Calculated properties

compound, symmetry, system, functional, remark, largest spin moment on one atom [μB]
TlFeBr4, Pnna, "(001) surface, 5.1 Å film", HISS, not the ground state, 4.077
Fe2GeO5, "Cmcm, No. 63", "(001) face, film 14.2 angstroms in thickness", r2SCAN+rVV10, -, 4.001
alpha-lithium oxide, -, "Mo_{Li}, 1 out of 32", GGA-PBEsol, doubtful: two programs disagree under PBEsol, 2.205
FeCo3Ga2 intermetallic, "P4/mmm, No. 123", "Zn_{Fe}, 1 out of 4", r²SCAN, doubtful, 3.070
AgCN4H4, P-1, "neutral H vacancy (site 4 of 4), 40-atom cell", r2SCAN+D3(BJ), "doubtful: differences from other cells or methods may come from unequal k-meshes, smearings or other settings", 0.203
scheelite-type calcium molybdate, "I4_1/a, No. 88", "Ta_{Ca}, 1 out of 4", r2SCAN+rVV10, doubtful: the result may have an error that comes from the set-up or the analysis, 0.593
YbVO4 (ytterbium orthovanadate), "I4_1/amd, No. 141", -, GGA-PBEsol, 4f moments left out, 0.000
AmCl3 (americium(III) chloride), "P6_3/m, No. 176", -, HSE12s, -, 5.982